## orthorhombic Ba2HoCu2CoO7 (No. 26)
r²SCAN+U results
volumetric mass density: 6.81 g cm⁻³

## triclinic SmMo6Se4S4 (No. 1)
r2SCAN results
volumetric mass density: 6.38 g cm⁻³
formation energy with respect to competing phases: 10 meV/atom

## orthorhombic MgIn11W12O48 (No. 38)
r²SCAN+U results
volumetric mass density: 8.16 g cm⁻³
formation energy with respect to competing phases: 15 meV/atom

## cubic Ba2Sr6Ag (No. 225)
r²SCAN+rVV10 results
volumetric mass density: 3.10 g cm⁻³
formation energy with respect to competing phases: 27 meV/atom
cohesive energy: 2.19 eV/atom
total density of states (TDOS) at EF: 1.08 per eV per atom

## orthorhombic Ca4Zn3Si (No. 25)
PBEsol results
volumetric mass density: 3.20 g cm⁻³
formation energy with respect to competing phases: 42 meV/atom
total density of states (TDOS) at EF: 0.64 per eV per atom

## tetragonal CaLa4N4 (No. 87)
r2SCAN results
volumetric mass density: 5.91 g cm⁻³
formation energy with respect to competing phases: 33 meV/atom
cohesive energy: 5.43 eV/atom
total density of states (TDOS) at EF: 0.26 per eV per atom

## rhombohedral Sc2Mg4C (No. 166)
r2SCAN results
volumetric mass density: 2.24 g cm⁻³
formation energy with respect to competing phases: 13 meV/atom
cohesive energy: 3.46 eV/atom
total density of states (TDOS) at EF: 0.50 per eV per atom

## trigonal HoAgTeS (No. 156)
r²SCAN+rVV10 results
volumetric mass density: 6.67 g cm⁻³
formation energy with respect to competing phases: 101 meV/atom

## tetragonal diplatinum silicide (No. 139)
r2SCAN results
volumetric mass density: 15.00 g cm⁻³
formation energy with respect to competing phases: -72 meV/atom
cohesive energy: 6.09 eV/atom
total density of states (TDOS) at EF: 0.23 per eV per atom
measured: density 15.196 g/cm³ (α, ZrH2 type, at 34 at.% Si, X-ray density)

## orthorhombic Mn4Fe3Al (No. 47)
r2SCAN results
volumetric mass density: 6.68 g cm⁻³
formation energy with respect to competing phases: 81 meV/atom
cohesive energy: 3.83 eV/atom
total density of states (TDOS) at EF: 0.49 per eV per atom

## triclinic Sc23TcSe24S24 (No. 1)
r2SCAN results
volumetric mass density: 4.09 g cm⁻³
formation energy with respect to competing phases: 94 meV/atom
cohesive energy: 4.83 eV/atom

## tetragonal Be16Ge15CAs32 (No. 81)
r²SCANh results
volumetric mass density: 4.90 g cm⁻³
formation energy with respect to competing phases: 46 meV/atom